DFT results

CaSiN2 [I-42d] by DFT-PBEsol → highest longitudinal piezoelectric stress constant 1.48 C/m², maximum longitudinal piezoelectric strain coefficient 13.1 pC/N, maximum piezoelectric voltage constant g33 78.5 mV m/N, highest piezoelectric charge constant in shear 58.5 pC/N, piezoelectric d coefficient for hydrostatic loading 0.0 pC/N, largest squared coupling factor of the longitudinal thickness mode 5.9 %
RbHClF [Cm] by DFT-PBEsol → highest longitudinal piezoelectric stress constant 0.19 C/m², piezoelectric d coefficient for hydrostatic loading 5.6 pC/N, largest squared coupling factor of the longitudinal thickness mode 3.2 %, max. clamped-film piezoelectric constant e31,f 0.20 C/m², (e31,f²/ε)_max 0.9 GPa
NaOH [Cmc2₁] by DFT-PBEsol → highest longitudinal piezoelectric stress constant 0.33 C/m², maximum longitudinal piezoelectric strain coefficient 13.7 pC/N, maximum piezoelectric voltage constant g33 109.6 mV m/N, highest piezoelectric charge constant in shear 21.9 pC/N, piezoelectric d coefficient for hydrostatic loading 2.4 pC/N, largest squared coupling factor of the longitudinal thickness mode 1.7 %
Na₃AsS₄ [Pmn2₁] by DFT-PBEsol → highest longitudinal piezoelectric stress constant 0.34 C/m², maximum longitudinal piezoelectric strain coefficient 25.0 pC/N, maximum piezoelectric voltage constant g33 241.1 mV m/N, highest piezoelectric charge constant in shear 40.2 pC/N, piezoelectric d coefficient for hydrostatic loading 1.2 pC/N, largest squared coupling factor of the longitudinal thickness mode 3.7 %